compound & symmetry & system & theory & remark & result \\
\hline
MgTlAlTe4 (magnesium thallium aluminum telluride) & I-4 & at the lattice parameters of MgInAlTe4 & PET-OMAD-S (machine-learned potential) & - & bulk modulus 28 GPa \\
HgCdSeTe & P3m1 & +2.4% uniaxial strain along [1-100] & DFT (PBEsol) & - & volume 31.7 Å³/atom \\
Na2TiN2 & P-3m1 & on the lattice of Cu2TiN2 & HISS & doubtful: the result may have an error that comes from the set-up or the analysis & bulk modulus 140 GPa \\
MnCoCdSi & P4mm & - & DFT (PBEsol) & - & volume 12.9 Å³/atom \\
LaZrPd6 intermetallic & P4/mmm & +0.75% axial strain in the [100] direction & r2SCAN-L & - & volume 17.6 Å³/atom \\
CrV2S4Se2 & P3m1 & ε_biax = +0.75% in the (0001) plane & rev-vdW-DF2 & - & lattice constant a 3.193 Å; lattice constant c 18.63 Å; density 4.443 g/cm³; mean distance to the nearest neighbour 2.380 Å; shortest distance from Se to its first shell of neighbours 2.421 Å; longest distance from Se to its first shell of neighbours 2.423 Å \\
Ga4V8BC3 & R3m & (0001) plane strained biaxially by +1.6%, remaining dimensions unchanged & DFT (r2SCAN) & - & calculated band gap 0.00 eV \\
Bi3Sb2Se2 & C2/m & - & PET-OMAD-S (machine-learned potential) & - & bulk modulus 44 GPa \\
CaMn2Sn2 intermetallic & I4/mmm & - & r2SCAN-L & not the ground state & density of states within about 0.2 eV of the Fermi level 0.688 states/eV per atom; spin polarisation near the Fermi level -17.16 %; largest spin moment on one atom 2.889 μB \\
HfMg2AsO6 & R3 & - & DFT (r2SCAN) & - & formation energy -2.63 eV/atom \\
AlAuB4 (aluminum gold boride) & P6/mmm & - & DFT (r2SCAN) & - & calculated band gap 0.00 eV \\
ordered CaAl1.5Ga2.5 & Amm2 & ε_biax = +1% in the (010) plane & DFT (PBEsol) & - & density of states within about 0.2 eV of the Fermi level 0.229 states/eV per atom; energy relative to the unstrained cell 1.376 meV/atom; mean in-plane stress, positive in tension 1.141 GPa \\
Al3Mo5 & Imm2 & - & BEEF-vdW & - & volume 15.5 Å³/atom \\
Li2CaZrAs4 & P4mm & -0.75% biaxial strain in the (110) plane & DFT (LDA) & - & calculated band gap 0.00 eV \\
ordered PbZnS0.5Se1.5 & R3m & - & HISS+SOC & - & calculated band gap 0.94 eV \\
Cr2Au5Si (chromium gold silicide) & Pbam & - & HISS & not the ground state & magnetic moment 1.04 μB/atom \\